1. BaCa$_2$RuFe$_2$O$_9$ (No. 156): r2SCAN+rVV10 DOS near E$_F$ (about ±0.4 eV) 0.185 states/eV per atom, degree of spin polarisation around E$_F$ -3.78 %, largest local magnetic moment (spin contribution) 3.453 μ_B
2. Cs$_2$Ge$_3$Te$_5$ (No. 12): PET-OMat-S+D3(BJ) (machine-learned potential) bulk modulus B$_0$ 19 GPa
3. Cd$_3$HgGe$_2$Te$_8$ (No. 5): PET-MAD-S 1.6 (machine-learned potential) Hill shear modulus 11.83 GPa, Young's modulus E in the Hill approximation 30.59 GPa, Γ-point frequency of the computational cell's topmost phonon branch 232.2 cm^-1, energy of mixing ΔE$_{mix}$ (reference states: Hg$_2$GeTe$_4$ and Cd$_2$GeTe$_4$, both in space group I$\bar{4}$2m) 0.052 meV atom⁻¹, Poisson's ratio ν$_H$ in the Hill approximation 0.293, isotropic aggregate V$_P$ 2.660 km/s
4. YRe$_4$Si$_2$(001) surface (No. 136), slab thickness = 8.2 Å: SG4 (remark: doubtful: it includes the strain energy of another functional's geometry) γ$_{surf}$ 3.14 J m-2
5. Mn$_2$Ga$_3$ (No. 83): hybrid DFT (HSE06) DOS near E$_F$ (about ±0.2 eV) 0.391 states/eV per atom, degree of spin polarisation around E$_F$ -27.51 %, largest local magnetic moment (spin contribution) 3.852 μ_B
6. LaPtPdIn (No. 187), gold atom occupying a platinum lattice site, 1 in every 8 substituted: DFT (r2SCAN) DOS near E$_F$ (about ±0.4 eV) 0.482 states/eV per atom
7. Ca$_3$SiO (No. 74), platinum atom occupying a calcium lattice site (11-fold site), 1 in every 18 substituted: DFT (r2SCAN) ΔE$_{sub}$ 1.36 eV
8. Zr2CuAs4 (P-4m2), neutral Zr vacancy, 28-atom cell: DFT (PBEsol) DOS near E$_F$ (about ±0.4 eV) 0.322 states/eV per atom
9. CrRh$_2$ (No. 139): vdW-DF-C09 calculated bandgap energy 0.00 eV
10. MoSTe (No. 59), 2D form, 2 layers thick: MS-PBEl calculated min. direct gap 1.232 eV
11. K2NiF4-type Ca$_2$SiO$_4$, gallium atom occupying a silicon lattice site, 1 in every 5 substituted: hybrid DFT (HSE06) calculated largest gap near E$_F$ 6.156 eV, calculated HOMO-LUMO gap 0.000 eV
12. CaB$_2$GeO$_6$ (No. 148), indium atom occupying a germanium lattice site, 1 in every 4 substituted: DFT (PBEsol) net spin magnetic moment per cell 1 μ_B, largest local magnetic moment (spin contribution) 0.062 μ_B
13. MgZr$_3$ (No. 166): DFT (PBEsol) (remark: without LO-TO splitting) maximum zone-center phonon frequency (no LO-TO splitting) 238 cm^-1
14. hcp Ag (P63/mmc), Fe substituting for Ag, 1 in 36: DFT (PBEsol) (remark: doubtful) ΔE$_{sub}$ 1.46 eV
15. UNCl(100) surface (No. 129), slab thickness = 7.6 Å: DFT (r2SCAN) E$_{vac}$ − E$_{VBM}$ 3.37 eV
16. PdAu$_4$Ag$_4$(001) surface (No. 139), slab thickness = 6.0 Å: DFT (PBEsol) vacuum work function 4.84 eV